compound  space group  functional  density of states within about 0.4 eV of the Fermi level [states/eV per atom]
SnSi6CGe6  P1, #1  r²SCAN+SOC  0.067